Simulation summary

Si2O(BO3)2 (space group R-3)
functional: r2SCAN+rVV10
STH binding energy: 0.90 eV
position of the hole polaron level relative to the valence band edge: 2.33 eV
O-centered hole polaron level depth: 2.33 eV